According to DFT-HSE06, the (110) surface of SnSi2O6 (C2/c) (ending in O over SnO, from the bulk band edges) has a conduction band minimum below the vacuum level of 3.31 eV.
At the DFT-r2SCAN level, the (001) surface of GaNbO4 (C2/m) (ending in 2 O over Ga, from the bulk band edges) shows a conduction band minimum below the vacuum level of 3.46 eV.
According to r2SCAN with HSE06 band edges, a vacancy on the oxygen sublattice in strontium lanthanum gallium oxide SrLaGa3O7 (Cmm2, orthorhombic) (4d site at (0.15, 0, 0.81)) (remark: further charges may be stable) has a no-phonon line energy for hole trapping by the defect in charge state 0 of 2.67 eV, a relaxation energy E_rel (hole capture, initial charge 0) of 1.15 eV, an avg. phonon energy (h⁺ capture at q = 0) of 46 meV, a lower limit on the Huang–Rhys factor for hole capture by a center of charge 0 of 24.7, a classical hole capture barrier (q = 0) of 0.50 eV and a PL band maximum ħω_max for radiative capture of a VBM hole in charge state 0 of 1.52 eV.
According to r2SCAN+rVV10 with HSE06 band edges, oxygen replacing bromine in ThNBr (P4/nmm, tetragonal) has a charge-state transition level (+1/−1) referenced to the VBM of 1.06 eV and a charge-state transition level (+1/−1) under the CBM of 2.56 eV.